bare W(100), one impact of a neutral 25 eV He atom, incident along the normal, on a line that passes 0.42 Å from W at the top and 1.76 Å from W 1.5 Å below the top, slab at 0 K, depths below the host's highest atom, negative above it by r2SCAN molecular dynamics (remark: one trajectory, not a mean) => instantaneous penetration depth of the projectile at 13 fs -1.49 Å, instantaneous penetration depth of the projectile at 15 fs -1.87 Å, instantaneous penetration depth of the projectile at 16.9 fs -2.26 Å, instantaneous penetration depth of the projectile at 20.8 fs -3.03 Å, instantaneous penetration depth of the projectile at 22.7 fs -3.42 Å